DFT results

- trigonal Ga$_2$AlP$_2$As (space group P3m1, no. 156), (0001) in-plane biaxial strain of +3.6%, no out-of-plane cell relaxation: DFT (r2SCAN) avg. NN distance r$_{NN}$ 2.412 Å, distance from aluminum to the closest atom in its first coordination shell 2.386 Å, longest Al–neighbour distance in the first coordination sphere 2.478 Å
- tetragonal SrAgF$_4$ (space group I4/mcm, no. 140), lattice fixed to that of CaAgF$_4$: DFT (r2SCAN) avg. NN distance r$_{NN}$ 2.123 Å, mean distance between the strontium site and the 8 closest atoms 2.397 Å